Simulation summary

When CO_ad → C_ad + O_ad on Al/Ni-terminated NiAl(110) is calculated with rev-vdW-DF2 (remark: this method missed its lab check), the activation energy from the adsorbed reactant is 1.56 eV and the E_TS relative to the gas-phase reactant is 0.28 eV.
We ran rev-vdW-DF2 on the surface reaction CH2CHCH2_ads → CH2CCH2_ads + H_ads on single-crystal Mo(321) (remark: this method missed its lab check) and found that its activation energy from the adsorbed reactant is 0.88 eV.
When the dissociation of adsorbed Al(N(CH3)2)I into adsorbed Al(N(CH3)2) and adsorbed I on the Al-terminated Al3Ta(110) surface is calculated with rev-vdW-DF2 (remark: this method missed its lab check), the activation energy from the adsorbed reactant is 0.67 eV.
When the reaction NiCl* → Ni* + Cl* on Ni-terminated δ-Ni2Si(100) (axes b < a < c) is calculated with rev-vdW-DF2 (remark: this method missed its lab check), the activation energy from the adsorbed reactant is 0.25 eV.
We ran r2SCAN+rVV10//rev-vdW-DF2 on the reaction (Cp)* → CHCHCHCHCH* on Si-terminated NbSi2(10-12) (remark: the same calculation in rev-vdW-DF2 missed its lab check) and found that its activation energy from the adsorbed reactant is 1.27 eV.
We ran optB88-vdW//rev-vdW-DF2 on SiBrCl2* → SiCl2* + Br* on C49 TiSi2(021) (Si-terminated, a < c < b setting) (remark: the same calculation in rev-vdW-DF2 missed its lab check) and found that its activation energy from the adsorbed reactant is 0.52 eV.
We ran r2SCAN+rVV10//rev-vdW-DF2 on the elementary step SiClCH2CHCH2* + * → CH2CHCH2* + SiCl* on Si-terminated NiSi2(111) (remark: the same calculation in rev-vdW-DF2 missed its lab check) and found that its activation energy from the adsorbed reactant is 0.78 eV.
When the reaction CH3NH* → CH3N* + H* on N/Ti-terminated TiN(100) is calculated with r2SCAN+rVV10//rev-vdW-DF2 (remark: the same calculation in rev-vdW-DF2 missed its lab check), the activation energy from the adsorbed reactant is 1.55 eV.
When the elementary step MoO2N* → MoON* + O* on β-Mo2N(001) (Mo/N termination) is calculated with RPBE//rev-vdW-DF2, the activation energy from the adsorbed reactant is 1.27 eV.
We ran RPBE//rev-vdW-DF2 on the elementary step Si2H6* → SiH3SiH2* + H* on the Si-terminated (011) surface of PtSi (axes b < a < c) (remark: the reactant is unbound in this method, so this means little) and found that its activation energy from the adsorbed reactant is 0.28 eV.
We ran optB88-vdW//rev-vdW-DF2 on the reaction Ru(tmm)(CO)3* → Ru(CH2C(CH)CH2)(CO)3* + H* on Ru(0001) precovered with 3.1 tmm per nm² (1.59 nm² cell, tmm: trimethylenemethane) (remark: the same calculation in rev-vdW-DF2 missed its lab check on clean surfaces' barriers) and found that its activation energy from the adsorbed reactant is 1.50 eV and its E_TS relative to the gas-phase reactant is 0.84 eV.
We ran RPBE//rev-vdW-DF2 on the reaction Ir(hfac)(CO)2* → Ir(hfac)(CO)* + CO* on Ir(211) (hfac: hexafluoroacetylacetonate) and found that its activation energy from the adsorbed reactant is 0.00 eV and its E_TS relative to the gas-phase reactant is -1.64 eV.
We ran RPBE//rev-vdW-DF2 on CH2NH2* → CH2NH* + H* on the Mo/Si-terminated (110) surface of tetragonal MoSi2 and found that its activation energy from the adsorbed reactant is 1.35 eV.
We ran r2SCAN+rVV10//rev-vdW-DF2 on the reaction BBB* → B2* + B* on Al/Sc-terminated Al3Sc(111) (remark: the same calculation in rev-vdW-DF2 missed its lab check; the surface itself rearranges) and found that its activation energy from the adsorbed reactant is 1.01 eV.
We ran optB88-vdW//rev-vdW-DF2 on dissociation of adsorbed OSiO into SiO* and O* on Al-terminated θ-CuAl2(001) (remark: the same calculation in rev-vdW-DF2 missed its lab check; the surface itself rearranges) and found that its activation energy from the adsorbed reactant is 0.67 eV.
We ran rev-vdW-DF2 on the IrH(PF3)4* fragmentation step giving IrH(PF3)3* + PF3* on an IrAl(110) slab with an Al/Ir mixed termination (remark: this method missed its lab check; a lower path, on which other bonds change too, may exist) and found that its activation energy from the adsorbed reactant is 0.86 eV and its E_TS relative to the gas-phase reactant is 0.29 eV.